Calculated properties

r2SCAN run on CaYCuSi3 [Fmmm, orthorhombic] finished: modulus of elasticity in shear = 67.3 GPa, E-modulus = 161 GPa, Poisson coefficient = 0.20, density = 3.96 g/cm³, bulk modulus = 85.3 GPa, universal anisotropy index (5G_V/G_R + K_V/K_R − 6) = 0.27
r2SCAN run on Hf4AlC2Se [P-6m2, hexagonal] finished: modulus of elasticity in shear = 120 GPa, E-modulus = 285 GPa, Poisson coefficient = 0.19, density = 10.8 g/cm³, bulk modulus = 154 GPa, universal anisotropy index (5G_V/G_R + K_V/K_R − 6) = 0.01
r²SCAN+U run on Fe2ZrF8 [C2/m] finished: modulus of elasticity in shear = 20.0 GPa, E-modulus = 54.1 GPa, Poisson coefficient = 0.35, density = 4.01 g/cm³, bulk modulus = 50.0 GPa, universal anisotropy index (5G_V/G_R + K_V/K_R − 6) = 4.7
r²SCAN+rVV10 run on CuTiPSe5 [P-1, triclinic] finished: modulus of elasticity in shear = 12.6 GPa, E-modulus = 32.1 GPa, Poisson coefficient = 0.27, density = 4.67 g/cm³, bulk modulus = 20.9 GPa, universal anisotropy index (5G_V/G_R + K_V/K_R − 6) = 3.8
r2SCAN run on Sc2GaTe [Cmcm, orthorhombic] finished: modulus of elasticity in shear = 43.2 GPa, E-modulus = 107 GPa, Poisson coefficient = 0.24, density = 5.28 g/cm³, bulk modulus = 66.3 GPa, universal anisotropy index (5G_V/G_R + K_V/K_R − 6) = 0.68
r2SCAN run on OsGe2 (osmium digermanide) [C2/m, monoclinic] finished: modulus of elasticity in shear = 120 GPa, E-modulus = 294 GPa, Poisson coefficient = 0.23, density = 11.8 g/cm³, bulk modulus = 179 GPa, universal anisotropy index (5G_V/G_R + K_V/K_R − 6) = 0.15; vs measured: density = 11.1 g/cm³ (monoclinic, pycnometric)
r²SCAN+rVV10 run on Cu3NbTe3Se [R3m, rhombohedral] finished: modulus of elasticity in shear = 25.6 GPa, E-modulus = 63.1 GPa, Poisson coefficient = 0.23, density = 6.23 g/cm³, bulk modulus = 39.0 GPa, universal anisotropy index (5G_V/G_R + K_V/K_R − 6) = 0.05
r2SCAN run on AgBiO2 [P63/mmc, hexagonal] finished: modulus of elasticity in shear = 18.4 GPa, E-modulus = 52.0 GPa, Poisson coefficient = 0.41, density = 7.88 g/cm³, bulk modulus = 94.1 GPa, universal anisotropy index (5G_V/G_R + K_V/K_R − 6) = 4.2
r2SCAN run on Ba8CuGa2 [C2/m, monoclinic] finished: modulus of elasticity in shear = 8.2 GPa, E-modulus = 20.4 GPa, Poisson coefficient = 0.24, density = 4.53 g/cm³, bulk modulus = 13.1 GPa, universal anisotropy index (5G_V/G_R + K_V/K_R − 6) = 0.65
r2SCAN run on Ba2AgGa2 [C2/m, monoclinic] finished: modulus of elasticity in shear = 12.8 GPa, E-modulus = 33.1 GPa, Poisson coefficient = 0.30, density = 5.46 g/cm³, bulk modulus = 26.6 GPa, universal anisotropy index (5G_V/G_R + K_V/K_R − 6) = 0.60
r²SCAN+rVV10 run on CaLaAuTe3 [Cmcm, orthorhombic] finished: modulus of elasticity in shear = 15.9 GPa, E-modulus = 42.4 GPa, Poisson coefficient = 0.33, density = 6.82 g/cm³, bulk modulus = 41.8 GPa, universal anisotropy index (5G_V/G_R + K_V/K_R − 6) = 1.5
r2SCAN run on Mn6Fe7 [R-3m, rhombohedral] finished: modulus of elasticity in shear = 83.2 GPa, E-modulus = 202 GPa, Poisson coefficient = 0.21, density = 7.17 g/cm³, bulk modulus = 117 GPa, universal anisotropy index (5G_V/G_R + K_V/K_R − 6) = 0.28
r²SCAN+rVV10 run on InTi4Te8 [R-3m] finished: modulus of elasticity in shear = 19.9 GPa, E-modulus = 47.3 GPa, Poisson coefficient = 0.19, density = 5.71 g/cm³, bulk modulus = 22.3 GPa, universal anisotropy index (5G_V/G_R + K_V/K_R − 6) = 1.4
r2SCAN run on SnV2O7 [Pa-3] finished: modulus of elasticity in shear = 31.9 GPa, E-modulus = 82.6 GPa, Poisson coefficient = 0.30, density = 3.27 g/cm³, bulk modulus = 67.3 GPa, universal anisotropy index (5G_V/G_R + K_V/K_R − 6) = 0.46
r²SCAN+rVV10 run on Cd(CH4N2S)2(SCN)2·2H2O [P-1] finished: modulus of elasticity in shear = 8.1 GPa, E-modulus = 21.0 GPa, Poisson coefficient = 0.30, density = 2.06 g/cm³, bulk modulus = 16.9 GPa, universal anisotropy index (5G_V/G_R + K_V/K_R − 6) = 1.9
r2SCAN run on La4N3S [R-3m] finished: modulus of elasticity in shear = 58.4 GPa, E-modulus = 149 GPa, Poisson coefficient = 0.28, density = 6.46 g/cm³, bulk modulus = 113 GPa, universal anisotropy index (5G_V/G_R + K_V/K_R − 6) = 0.05
r2SCAN run on HfNiAs2 [P4/nmm, tetragonal] finished: modulus of elasticity in shear = 61.5 GPa, E-modulus = 161 GPa, Poisson coefficient = 0.31, density = 10.1 g/cm³, bulk modulus = 145 GPa, universal anisotropy index (5G_V/G_R + K_V/K_R − 6) = 0.16
r²SCAN+rVV10 run on Ga7Se10 [R32, rhombohedral] finished: modulus of elasticity in shear = 21.5 GPa, E-modulus = 51.8 GPa, Poisson coefficient = 0.21, density = 4.98 g/cm³, bulk modulus = 28.9 GPa, universal anisotropy index (5G_V/G_R + K_V/K_R − 6) = 0.20
r2SCAN run on Rh6Zn5In [Immm, orthorhombic] finished: modulus of elasticity in shear = 82.7 GPa, E-modulus = 217 GPa, Poisson coefficient = 0.31, density = 10.6 g/cm³, bulk modulus = 191 GPa, universal anisotropy index (5G_V/G_R + K_V/K_R − 6) = 0.56
r²SCAN+rVV10 run on Cs2Ni3S4 [P63/mmc] finished: modulus of elasticity in shear = 7.2 GPa, E-modulus = 19.9 GPa, Poisson coefficient = 0.39, density = 4.33 g/cm³, bulk modulus = 28.6 GPa, universal anisotropy index (5G_V/G_R + K_V/K_R − 6) = 15
r²SCAN+U+rVV10 run on CoC4O4·4H2O [C2/c, monoclinic] finished: modulus of elasticity in shear = 10.8 GPa, E-modulus = 29.1 GPa, Poisson coefficient = 0.35, density = 2.12 g/cm³, bulk modulus = 23.7 GPa, universal anisotropy index (5G_V/G_R + K_V/K_R − 6) = 13
r2SCAN run on NiCuGa [Cm, monoclinic] finished: modulus of elasticity in shear = 38.6 GPa, E-modulus = 108 GPa, Poisson coefficient = 0.39, density = 8.98 g/cm³, bulk modulus = 168 GPa, universal anisotropy index (5G_V/G_R + K_V/K_R − 6) = 28
r2SCAN run on Rh2O2F3 [C2/c, monoclinic] finished: modulus of elasticity in shear = 61.8 GPa, E-modulus = 161 GPa, Poisson coefficient = 0.30, density = 6.37 g/cm³, bulk modulus = 137 GPa, universal anisotropy index (5G_V/G_R + K_V/K_R − 6) = 1.3
r²SCAN+U run on Rb2CrF5 [Pnma, orthorhombic] finished: modulus of elasticity in shear = 22.5 GPa, E-modulus = 56.5 GPa, Poisson coefficient = 0.26, density = 4.09 g/cm³, bulk modulus = 38.0 GPa, universal anisotropy index (5G_V/G_R + K_V/K_R − 6) = 0.10
r2SCAN run on Mn4P6N12S [I-43m, cubic] finished: modulus of elasticity in shear = 70.0 GPa, E-modulus = 182 GPa, Poisson coefficient = 0.30, density = 3.51 g/cm³, bulk modulus = 153 GPa, universal anisotropy index (5G_V/G_R + K_V/K_R − 6) = 0.34
r2SCAN run on TaNb [Fd-3m, cubic] finished: modulus of elasticity in shear = 49.4 GPa, E-modulus = 136 GPa, Poisson coefficient = 0.38, density = 12.6 g/cm³, bulk modulus = 189 GPa, universal anisotropy index (5G_V/G_R + K_V/K_R − 6) = 0.04
r2SCAN run on Sr2BiCu3O6 [P4/mmm, tetragonal] finished: modulus of elasticity in shear = 43.7 GPa, E-modulus = 117 GPa, Poisson coefficient = 0.33, density = 6.55 g/cm³, bulk modulus = 115 GPa, universal anisotropy index (5G_V/G_R + K_V/K_R − 6) = 1.9
r2SCAN run on TiPtCu4 [F-43m, cubic] finished: modulus of elasticity in shear = 76.4 GPa, E-modulus = 202 GPa, Poisson coefficient = 0.32, density = 10.9 g/cm³, bulk modulus = 189 GPa, universal anisotropy index (5G_V/G_R + K_V/K_R − 6) = 0.02
r2SCAN run on Dy(SeO3)Cl [Pnma] finished: modulus of elasticity in shear = 22.3 GPa, E-modulus = 57.3 GPa, Poisson coefficient = 0.28, density = 4.86 g/cm³, bulk modulus = 34.2 GPa, universal anisotropy index (5G_V/G_R + K_V/K_R − 6) = 5.7
r2SCAN run on Pd5BiAs [P4/mmm, tetragonal] finished: modulus of elasticity in shear = 25.0 GPa, E-modulus = 70.8 GPa, Poisson coefficient = 0.42, density = 11.4 g/cm³, bulk modulus = 140 GPa, universal anisotropy index (5G_V/G_R + K_V/K_R − 6) = 0.72
r2SCAN run on SrRhGa4Ge2 [P4/mmm, tetragonal] finished: modulus of elasticity in shear = 22.8 GPa, E-modulus = 62.4 GPa, Poisson coefficient = 0.37, density = 6.61 g/cm³, bulk modulus = 79.9 GPa, universal anisotropy index (5G_V/G_R + K_V/K_R − 6) = 0.55
r2SCAN run on Hf2RhSi2 [P4/mbm] finished: modulus of elasticity in shear = 115 GPa, E-modulus = 286 GPa, Poisson coefficient = 0.24, density = 10.6 g/cm³, bulk modulus = 184 GPa, universal anisotropy index (5G_V/G_R + K_V/K_R − 6) = 0.15